Calculated properties

Rb3PoH (R-3m), neutral H vacancy, 35-atom cell
functional: hybrid DFT (HSE06)
calculated widest gap near the Fermi level: 1.659 eV
calculated gap between filled and empty levels: 0.644 eV
net spin moment of the cell: 1 μB
largest spin moment on one atom: 0.020 μB

Rb2AsOF5 (I4mm), neutral O vacancy, 36-atom supercell
functional: HSEsol
calculated widest gap near the Fermi level: 5.050 eV
calculated gap between filled and empty levels: 5.050 eV

Cs3ReO5 (Cmcm), N atom occupying an O lattice site (site 3 of 3), substituted fraction x = 1/20
functional: MN15
calculated widest gap near the Fermi level: 5.057 eV
calculated gap between filled and empty levels: 5.057 eV
net spin moment of the cell: 1 μB
largest spin moment on one atom: 0.629 μB

platinum ditelluride, sheet
functional: HISS
calculated widest gap near the Fermi level: 1.281 eV
calculated gap between filled and empty levels: 1.281 eV